wurtzite AlN (space group P63mc) (-2% biaxial strain in the (0001) plane) was studied in MEAM (force field), where its E_strain equals 9.852 meV/atom and its mean in-plane stress (negative in compression) equals -7.780 GPa.

HgMg3S2Se2 (space group P3m1) ((11-20)-plane biaxial strain: -3%, cell clamped out of plane) was studied in MACE-MPA-0 (machine-learned potential), where its E_strain equals 16.70 meV/atom and its mean in-plane stress (negative in compression) equals -3.608 GPa.